Calculated properties

N2H4* → NH2NH* + H* on Ru(10-15) with 1.2 nm⁻² of preadsorbed 1,3-cyclohexadiene, 1.69 nm² cell, chd: 1,3-cyclohexadiene by optB88-vdW//rev-vdW-DF2 (remark: not checked against measurements) → ΔE_rxn (species adsorbed separately) -0.73 eV
gaseous SiEt(NMe2)3, name: tris(dimethylamino)(ethyl)silane by G0W0@ωB97X-D3(BJ)//ωB97X-D3(BJ) → binding energy of occupied level 13 counted down from the HOMO, degenerate levels counted once 14.7 eV, binding energy of occupied level 14 counted down from the HOMO, degenerate levels counted once 14.9 eV, binding energy of occupied level 15 counted down from the HOMO, degenerate levels counted once 15.3 eV, binding energy of occupied level 16 counted down from the HOMO, degenerate levels counted once 15.6 eV, binding energy of occupied level 17 counted down from the HOMO, degenerate levels counted once 16.0 eV, binding energy of occupied level 18 counted down from the HOMO, degenerate levels counted once 17.1 eV
ClF3 on the hydroxylated (001) facet of monoclinic-phase HfO2 bearing 7.6 bridging OH nm⁻², coverage 0.95 per nm², reacted: split into F2Cl (on Hf and O) and F (on Hf), 1 Cl-F bond opened by ωB97M-V//r2SCAN+rVV10 (remark: not checked against measurements; other products may be lower) → reaction energy for chemisorption from the gas, with reaction at the surface (negative = exothermic) -2.68 eV
an intermediate of the gas-phase ligand exchange Mo(CH2CHCH2)Cp(CO)2 + GeH4 → MoHCp(CO)2 + GeH3CH2CHCH2, singlet, whose only reacting bonds are the old Mo-C and the new Mo-H by ωB97X-D3(BJ) → ΔS(298 K, 1 bar) relative to separated reactants -129.9 J/(mol K), Mo–Ge bond length (additional bond between the reactants) 2.56 Å, Mayer bond order (MBO) of the additional Mo–Ge bond linking the reactants 0.83, C–Ge bond length (additional bond between the reactants) 3.05 Å, Mayer bond order (MBO) of the additional C–Ge bond linking the reactants 0.12, q_Hirshfeld (first reactant fragment) 0.17 e
oxygen interstitial in a-InGaZnO4, at a site where it rests at charge 0 as a peroxide ion, with O bonded to Ga at 1.86 Å, Ga at 2.25 Å, and O bonded to Zn at 1.92 Å by DD-PBE0 (remark: a learned potential made the glass; not checked against measurements, and a related check on crystals missed; a single hole may be bound too weakly; one site in one model; includes a lasting rearrangement of the glass) → effective electron–electron correlation energy U -0.19 eV
diffusion of palladium in bulk iridium by PBEsol (remark: the same calculation in r2SCAN missed its lab check) → energy of substitutional Pd relative to the lowest-energy Pd configuration there 0.00 eV, E(Pd_Ir + V_Ir pair) − E(most stable Pd state there) 1.80 eV
bare Cu(111), C atom (bonded to 3 H and N; one of 4 alike) of intact adsorbed Mo(NtBu)2(NMe2)2, coverage 0.67 per nm² by RPBE ΔSCF on r2SCAN+rVV10 geometries (remark: its lab check passed, but had no case like this) → EB(C 1s) (EF = 0, calibrated to one experimental line) 285.50 eV
clean Ag(111) surface after uptake of 4.6 F atoms/nm², reaction F(g) → F(surface), lateral cell area of 0.86 nm² by RPBE//r2SCAN+rVV10 (remark: r2SCAN+rVV10 missed its lab check) → average reaction energy from zero to this coverage -3.18 eV
AlAs, H_i, N↑ − N↓ equivalent to 1 μB at q = 0 and 0 μB at q = -1 by DD-r2SCAN (remark: one charge is never the lowest (negative U); such values missed their lab check) → energy of the effective phonon mode at charge 0, 1D configuration coordinate for the 0/-1 transition 22 meV, relaxation energy in charge state -1, from the equilibrium geometry of charge state 0 0.94 eV, dimensionless Huang–Rhys coupling constant S for the defect relaxing in charge state -1 from its charge 0 geometry 38, energy of the effective phonon mode at charge -1, 1D configuration coordinate for the 0/-1 transition 24 meV, emission FWHM at 0 K for electron capture in charge state 0 0.34 eV
a-InGaZnO (In:Ga:Zn = 4:1:1), O atom (neighbours Ga at 1.90 Å (which has 3 O), In at 2.12 Å (5 O), In at 2.47 Å (6 O); 3.36 Å from the defect) at an O vacancy holding one H (charge 0; as H on metal; the missing O was bonded to 3 In; nearest metals In at 1.9 Å, In at 2.3 Å, In at 2.8 Å, In at 3.1 Å and Ga at 3.1 Å) by r2SCAN (remark: not checked against measurements; a learned potential made the glass; the structure isn't a minimum in HSE06; this form is never the stable one in HSE06) → ¹⁷O isotropic hyperfine coupling constant -68.0 MHz, ¹⁷O hyperfine coupling Axx (smallest-magnitude principal value) -50.0 MHz, intermediate-magnitude principal component of the oxygen-17 hyperfine interaction -50.0 MHz, ¹⁷O hyperfine principal value (largest in magnitude) -103 MHz
amorphous Si2N2O with 1.7 NH2, 3.4 OH and 3.4 NH per nm², etch step (*N)(*O)2Si(NH2) + HF(g) + HF(g) → (*N)(*O)2SiF + HF(g) + NH3(g) (HF replacing NH2, with a second HF as the proton's relay), at the Si that starts bonded to O at 1.63, O at 1.64, N at 1.71 and N at 1.72 Å, whose 1.71 Å bond breaks, 1.18 nm² cell by RPBE//r2SCAN+rVV10 (remark: not checked against measurements; one patch of a glass that a learned potential made; one site of one small amorphous model; the surface is metastable, as it has a lower form) → co-adsorption energy of the two reactant molecules (negative if bound) -1.01 eV
Cp abstraction from adsorbed AlCpCl2, giving adsorbed AlCl2 and adsorbed Cp, on Al/Ru-terminated RuAl(110) by r2SCAN+rVV10//rev-vdW-DF2 (remark: this method puts whole depositions too far uphill; an adsorbate's ring lies on the surface, and has nearly left its metal; the slab's lower magnetic state isn't used) → ΔE_rxn (species adsorbed separately) 0.11 eV
HfO2/GaN(0001) stack, O atom (bonded to 3 Hf at 2.05 to 2.14 Å; 3.0 Å from the defect's centre; 1.5 Å into the amorphous HfO2 from the interface at the N face (000-1) of GaN) at an N dangling bond (backed by three Ga) (charge -1; 1.1 Å into the GaN from the interface at the N face (000-1) of GaN) in a stack by r2SCAN ΔSCF on HSE06 geometries (remark: atoms' shifts narrowly missed their lab check; one small model of the interface) → O 1s binding energy shift relative to the average inside the defect-free amorphous HfO2 -0.46 eV
bare W(110), band of the W-O stretch of O bonded to Mo and three W (mixed with the antisymmetric W-O stretch of O bonded to Mo and three W; antisymmetric Mo-O stretch of O bonded to Mo and three W; the 3rd highest in wavenumber of 3 such; one mode per cell) at the reacting site after the step MoO2Cl* → MoO2* + Cl* (earlier: MoO2Cl2 dissociates at its bond to Cl), 1.1 nm² cell by PBEsol (remark: not checked against measurements; other bonds also changed, which the equation doesn't show; the product may have lower forms) → integrated IR absorption intensity per cell, polarised along the surface normal 0.0 km/mol
C vacancy near the 4H-SiC/nitrided SiO2 interface, polar faces, 1.3 Å into the 4H-SiC from interface 1, the Si face, (0001), of 4H-SiC against nitrided SiO2, at a site bonded to 4 Si by HSE06 (remark: one site in one model; the defect moves or rebonds away from this site; this method missed its lab check) → ε(+2/+1) − E_VBM, 4H-SiC 1.61 eV, energy of the 4H-SiC CBM above the +2/+1 transition level 1.52 eV, (+2/+1) charge transition level above the a-SiO2 VBM 4.16 eV, trap depth below the conduction band of amorphous SiO2, +2/+1 transition 3.31 eV, ε(+1/0) − E_VBM, 4H-SiC 1.90 eV, energy of the 4H-SiC CBM above the +1/0 transition level 1.24 eV
amorphous In-Ga-O with In:Ga = 2:1, Ga atom (neighbours O at 1.81, 1.82 and 1.85 Å; H at 1.65 Å; nearest metal In at 3.21 Å; 1.65 Å from the defect) at an O vacancy holding one H (charge +1; as H on metal; the missing O was bonded to 2 In and 1 Ga; nearest metals Ga at 1.9 Å, In at 2.1 Å, In at 2.7 Å, In at 3.3 Å and In at 3.5 Å) by r2SCAN (remark: such values missed their lab check; a learned potential made the glass) → ⁷¹Ga quadrupole coupling constant (C_Q) 9.2 MHz, asymmetry parameter of the nuclear quadrupole interaction 0.51
Mg in place of one Si atom 3.3 Å below the Ni/Si-terminated NiSi(010) surface, axes b < a < c by rev-vdW-DF2 → Mg height above the topmost atoms of the clean surface -3.23 Å, off-centre displacement of the magnesium atom 0.19 Å, r(Mg–nearest Ni) 2.46 Å, r(Mg–nearest Si) 2.75 Å, Bader effective charge of Mg 1.49 e, maximum host-atom displacement Δr_max 0.32 Å
amorphous In-Zn oxide (In:Zn = 2:1), O atom (neighbours In at 2.11 Å (which has 5 O), In at 2.16 Å (5 O), In at 2.19 Å (6 O), In at 2.31 Å (6 O); 2.42 Å from the defect) at an O vacancy (charge 0; the missing O was bonded to 4 In; nearest metals In at 2.0 Å, In at 2.0 Å, In at 2.5 Å, In at 2.6 Å and In at 3.3 Å), 1 eV broadening, energy scale calibrated to ZnO's measured peak by LAK with a full core hole on r2SCAN geometries (remark: not checked against measurements; a learned potential made the glass; it may ionize in a larger cell; includes a lasting rearrangement of the glass) → σ_peak (O K-edge absorption, 1st of 3 peaks) 0.88 Mb, maximum cross-section σ_max of O K-edge absorption peak 2 of 3 0.65 Mb, peak absorption cross section σ_peak at the oxygen K edge (3rd peak out of 3) 0.79 Mb
H3PO4-induced splitting of Si(OH)2F-OSiH3 (SiO2 model cluster) at its Si–O bond under aqueous conditions, no further explicit solvent waters, etchant at 1 M, associative pathway by ωB97M-V/SMD//B3LYP-D4 (remark: this method missed its lab check) → Gibbs free energy of activation ΔG‡ at 25 °C for the greatest climb from the reactants or any previously reached minimum 59.8 kJ mol⁻¹, log10 of the reaction rate per bond in 1/s from the Eyring equation at 25 °C with 1 M etchant 2.3, log k2 (Eyring, per bond, k2 in M⁻¹ s⁻¹, 25 °C, infinite dilution) 2.3
first transition state in the aqueous cleavage of the Si-C bond of Si(OH)2-CH2 in the ring Si(OH)2CH2(SiH2CH2) (a cluster model of SiC or SiCO) by HF, 3 further explicit waters, etchant at 1 mol/L, associative path; at this point: Si-F forms and H transfer by ωB97M-V/SMD//B3LYP-D4 → Si-C WBO (bond to leaving group) 0.78, net atomic charge of the silicon centre from intrinsic atomic orbitals 1.69 e, IAO-derived partial atomic charge on the C being displaced -1.11 e, bond order (Wiberg) of the nascent Si–F bond 0.20
anatase TiO2, Bi_Ti, charge 0, spin 1/2, about D2d symmetry, nucleus: Ti with 6 O at 1.88 to 1.99 Å, 6.19 Å from the atom with the most spin, mean of 4 alike by PBEsol on HSE06 geometries (remark: this charge is never the stable one) → ⁴⁷Ti Fermi contact term a_iso -2.30 MHz, A_dip(⁴⁷Ti) (A∥ = A_iso + 2A_dip) -0.25 MHz, CQ(⁴⁷Ti) -10.4 MHz, site spin magnetisation (Voronoi-cell integration) 0.003 electrons
reaction Mo(NH2)Cp2* + H* → Mo(NH2)(Cp)* + CpH* on Mo/N-terminated β-Mo2N(001) by harmonic transition-state theory on r2SCAN+rVV10//rev-vdW-DF2 (remark: the same calculation in rev-vdW-DF2 missed its lab check on barriers; an adsorbate's ring lies on the surface, and has nearly left its metal; only an estimate, as no saddle converged) → log₁₀(k1/s⁻¹), forward step, per site with θ = 1 for each adsorbed reactant, T = 200 °C -9.2, log₁₀(k1/s⁻¹), forward step, per site with θ = 1 for each adsorbed reactant, T = 300 °C -5.3, log₁₀(k1/s⁻¹), forward step, per site with θ = 1 for each adsorbed reactant, T = 400 °C -2.6
clean C54 TiSi2(001) surface, Cl atom (in Cl3W; bonded to W, and to Ti of the surface; one of 2 alike) of reacted WCl6 (split into Cl3W (on Si and Ti) and 3 × Cl (on Ti)), 0.64 nm⁻² coverage by PBEsol ΔSCF on r2SCAN+rVV10 geometries (remark: its lab check passed, but had no case like this; the thin slab distorts; the surface is metastable, as it has a lower form; other products may be lower) → EB(Cl 2p3/2) (EF = 0, calibrated to one experimental line) 199.13 eV
a-InGaZnO (In:Ga:Zn = 3:2:1), O atom (bonded to 2 Ga and 1 Zn; 2.99 Å from the defect) at interstitial H (charge -1; as H on metal; nearest metals Zn at 1.7 Å, Zn at 1.8 Å, Ga at 3.1 Å, Zn at 3.1 Å and Ga at 3.2 Å) by HSE06 on r2SCAN geometries (remark: such values missed their lab check; a learned potential made the glass; usually not the lowest form at this charge) → ¹⁷O NMR quadrupolar coupling parameter C_Q 6.25 MHz